First-principles data

r²SCAN gives AgAlGeSe$_3$S [P1] a static dielectric constant κ of 9.
r²SCAN predicts that YSeO$_3$F [P2$_1$/m] (uniaxial strain ∥ [100]: +1.5%) has a static dielectric constant κ of 8.
r²SCAN+D3(BJ) gives AgAlSe2 [P3m1] (on the lattice of AgAlS2) a static dielectric constant κ of 12.
r²SCAN predicts that LiCuGa$_2$Se$_4$ [I$\bar{4}$] (uniaxial strain ∥ [110]: +0.75%) has a static dielectric constant κ of 10.
PBEsol gives Ca$_2$LaTaO$_6$ [R$\bar{3}$] a static dielectric constant κ of 29. In the lab, Ca2LaTaO6 (P21/c) shows a static permittivity of 23 (ceramic, at microwave frequency).
r²SCAN gives Cs$_3$TaSe$_2$Po$_2$ [Fmm2] a static dielectric constant κ of 7.
PBEsol gives AlSb$_2$O$_4$Br [P4/mmm] a static dielectric constant κ of 40.
PBEsol gives cubic BAs (at a pressure of 3 GPa) a static dielectric constant κ of 10.
PBEsol gives Ga$_2$Al$_2$PAs$_3$ [Fmm2] ((001) plane strained biaxially by +1.5%) (remark: doubtful) a static dielectric constant κ of 13.
PBEsol gives SnPtS$_3$Se [C2/m] (remark: doubtful) a static dielectric constant κ of 13.
r²SCAN+D3(BJ) gives SrAl$_2$Te$_4$ [I422] a static dielectric constant κ of 11.
r²SCAN predicts that KSnSe3 [P-1] has a static dielectric constant κ of 12.